Calculated properties

At the PBEsol on r²SCAN+rVV10 geometries level, a shorted capacitor of wurtzite AlN (0001) between Ru(0001) electrodes (8 cation planes thick, hcp Ru strained to fit the film, abrupt single-domain model, with 1/3 H added for each outermost cation at its top interface, polarized toward the top interface) (remark: not checked against measurements; includes any change in the interface's reconstruction) shows an uncorrected ΔEH vs. stoichiometric interface and H2 (0 K) of -0.42 eV per H added.
According to LDA on r²SCAN+rVV10 geometries, a polar orthorhombic Hf0.5Zr0.5O2(111) thin film (space group Pca2_1) with rhodium (111) top and bottom electrodes shorted together (6 cation planes thick, ordered alloy, fcc Rh strained to fit the film, abrupt single-domain model, polarization counted from cubic fluorite, with 1/2 H added for each outermost cation at its top interface, polarized toward the top interface) (remark: not checked against measurements; includes any change in the interface's reconstruction) has an uncorrected ΔEH vs. stoichiometric interface and H2 (0 K) of -0.78 eV per H added.